1. Fe2Pt4SeS3 (Cm, No. 8): r2SCAN+rVV10 energy of formation -0.13 eV/atom
2. In2SnF4 (I4/mmm, No. 139): r2SCAN+rVV10 energy of formation -2.07 eV/atom
3. YSc4N5 (R-3m, No. 166): MACE-MPA-0 (machine-learned potential) energy of formation -1.88 eV/atom
4. Hf2In2C (R-3m, No. 166): RPA@r2SCAN energy of formation -0.56 eV/atom
5. Hf3VC3N (R3m, No. 160): WC (remark: doubtful: it includes the strain energy of another functional's geometry) energy of formation -1.20 eV/atom
6. Zr6C (P-31m, No. 162): hybrid DFT (HSE06) energy of formation -0.28 eV/atom
7. ZrCo2P2 (P-3m1): DFT (LDA) (remark: doubtful: it includes the strain energy of another functional's geometry) energy of formation -1.08 eV/atom
8. BaMg2P2 (I4/mmm, No. 139): MACE-MPA-0 (machine-learned potential) energy of formation -0.88 eV/atom
9. TiPtS4 (I41md): DFT (r2SCAN) energy of formation -0.74 eV/atom
10. HfZr2NbSe8 (P2/m, No. 10): DFT (LDA) (remark: doubtful: it includes the strain energy of another functional's geometry) energy of formation -1.19 eV/atom
11. K2PdHg2Cl8 (C2/m): SevenNet-l3i5 (machine-learned potential) energy of formation -1.07 eV/atom
12. Ga2Se3S2 (Cm, No. 8): hybrid DFT (HSE06) energy of formation -0.45 eV/atom
13. C10H7I2NO3S (P-1): SevenNet-0+D3(BJ) (machine-learned potential) (remark: doubtful: it relaxed to a cell whose proportions differ from the given one's by over 8%) energy of formation -0.28 eV/atom
14. Co3GaGe2 (P6/mmm, No. 191): MS-B86bl (remark: doubtful: it includes the strain energy of another functional's geometry) energy of formation -0.28 eV/atom
15. Sr2La2CoW2O12 (R-3m, No. 166): DFT (r2SCAN) energy of formation -2.93 eV/atom
16. Re3WTe2S2Se4 (Pm, No. 6): rev-vdW-DF2 energy of formation -0.21 eV/atom